Calculated properties

## D019 MoRh3(0001) [#194], 6.6 Å thick film
PBE results
mean NN distance: 2.637 Å
extent of the slab's atomic coordinates along the surface normal: 4.306 Å
shortest interatomic distance: 2.628 Å

## TiSi [Cmmm], Ta substituting for Ti, 1 in 16
r2SCAN results
average DOS within approximately ±0.4 eV of the Fermi level: 0.546 states/eV per atom

## SnSiO4(010) [#65], 9.6 Å thick film
LDA results
E_surf: 1.57 J/m2

## Mg2SiO4 [#164]
r2SCAN results
calculated max. energy gap near E_F: 5.546 eV
calculated E_LUMO − E_HOMO: 5.546 eV
lab value: Mg2SiO4 (forsterite, Pnma): band gap = 8.7 eV (300 K, normal-incidence specular reflectance)

## Hg4TeSe3 [#215]
PET-OMat-S+D3(BJ) (machine-learned potential) results
V/N: 30.9 Å^3/atom

## Ta2NbN3 [#174]
PBE results
remark: doubtful: it includes the strain energy of another functional's geometry
ΔH_f: -1.26 eV atom⁻¹

## CaMgC4 [#8]
PBE results
B_0: 57 GPa

## HfVS4 [P2/m], sheet, 2 layers
LDA (VWN) results
total magnetic moment per atom: 0.15 μB/atom